crystal & symmetry & case & theory & work function φ [eV] \\
\hline
(110) CaLaCuGa surface & F-43m, No. 216 & slab thickness = 10.2 Å & HSE06 & 3.00 \\
(100) Hf2IrSi2 surface & P4/mbm, No. 127 & slab thickness = 6.2 Å & PBEsol & 4.16 \\
(001) Ti2As surface & Pnma, No. 62 & slab thickness = 16.3 Å & HSE06 & 4.07 \\
(10-10) Y2Rh3Si surface & P6_3/mmc, No. 194 & slab thickness = 9.5 Å & r2SCAN & 3.20 \\
(101) TaRh surface & P4/mmm, No. 123 & slab thickness = 13.7 Å & MVS & 4.45 \\
(10-10) Sc4Pd2CuIn surface & R-3m, No. 166 & slab thickness = 4.1 Å & PBEsol & 3.35 \\
CsReCl6 & - & (11-20)-oriented film, thickness: approx. 14 Å, indexing: ordered cell, substitution: I for outermost Cl & PBEsol & 5.81 \\
(11-20) Ti2PBi surface & P6_3/mmc, No. 194 & slab thickness = 9.1 Å & r2SCAN & 4.25 \\